crystal & case & method & remark & in-plane stress σ along the 6.79 Å cell vector (bulk reference at the same strain, + tensile, − compressive) [GPa] & in-plane normal stress of the equally strained bulk transverse to the 6.79 Å lattice vector (positive in tension) [GPa] & magnitude of the in-plane shearing stress parallel to the cell's 6.79 Å side in a bulk crystal under identical strain [GPa] & surface stress along the 6.79 Å cell edge (tensile positive) [N/m] & surface stress f_⊥ (perpendicular to the 6.79 Å cell edge, positive for tension) [N/m] & absolute value of the shear surface stress τ_xy with x parallel to the 6.79 Å lattice vector [N/m] \\
\hline
substrate-free HfO2 film 5 cation layers thick, cut parallel to the (-111) plane of the monoclinic P21/c crystal & both in-plane lattice parameters strained by +1.5%, bare faces & r²SCAN+rVV10 & not checked against measurements & 5.65 & 6.77 & 0.75 & 4.17 & 2.42 & 0.03 \\